baddeleyite (zirconium oxide), N interstitial (N_i), charge +2, spin 1/2, about C1 symmetry, nucleus: Zr with 7 O at 2.03 to 2.28 Å, 2.96 Å from the atom with the most spin | DD-PBE0 on HSE06 geometries (remark: the isotropic part is numerically unsure by about 3 MHz; the isotropic part lacks core polarization) | isotropic ⁹¹Zr hyperfine coupling a: -14.1 MHz